Task: estimate the one-shot HSE06 on r²SCAN+rVV10 orbitals and geometries result for a free-standing (111) slab of polar orthorhombic (Pca21) Hf₀.₅Zr₀.₅O₂ with 5 cation layers (polar axis c, Hf and Zr in alternate planes, with 1 × (O replaced by N on the positive face and H⁺ added on the negative face) per 45 Å² cell) (remark: not checked against measurements; sensitive to the arrangement of H; the k-mesh can miss a band edge).
Answer: electron affinity of the P+ face measured from the bulk E_C 1.88 eV

Q: What does one-shot HSE06 on r²SCAN+rVV10 orbitals and geometries give for a free-standing (011) slab of polar orthorhombic (Pca21) ZrO₂ with 8 cation layers (c as the polar axis, 3 surface oxygen exchanged one-for-one for NH on each side per 38 Å² cell) (remark: not checked against measurements; sensitive to the arrangement of H; the k-mesh can miss a band edge)?
A: The electron affinity of the P+ face measured from the bulk E_C is 0.21 eV and the electron affinity from the bulk CBM at the negative polar surface is 0.67 eV.

Task: estimate the r²SCAN+rVV10 result for an isolated slab with 6 metal-atom layers built from bulk P42/nmc HfO₂ in the (110) orientation (planes indexed using lattice constants 3.6, 3.6, 5.2 Å, after adsorption of 1 NH₃ on each face of the 26 Å² cell) (remark: not checked against measurements; it may have no barrier to the lower form; sensitive to the arrangement of H; only metastable; the k-mesh can miss a band edge).
Answer: EA (bulk band edge, mean of both faces) 1.57 eV